First-principles data

Formula; Case; Functional; Remark; Result
NH-terminated TiN(111) (1 ML of NH on the sites of the next N layer); -; RPBE ΔSCF on r²SCAN+rVV10 geometries; "its lab check passed, but had no case like this; an idealized termination; its calibration, in a metal, may not carry over"; Fermi-referenced Ti 2p3/2 binding energy of the interior line in the bulk, calibrated using one measured line 454.75 eV
TiSi2(001) (Strukturbericht C54, clean surface); "surface Ti atom (bonded to H and 8 Si, and to C and Ga of the adsorbate; 0.1 Å above the adsorbate-free surface's top heavy atom) beside intact adsorbed GaMe3, surface coverage 0.64 nm⁻²"; r²SCAN ΔSCF on r²SCAN+rVV10 geometries; "its lab check passed, but had no case like this; the thin slab distorts; the surface is metastable, as it has a lower form; its calibration, in a metal, may not carry over; at best metastable, as a reacted form is lower"; Ti 2p3/2 core-level binding energy (CLBE, Fermi-level reference, aligned to one measured peak) 454.03 eV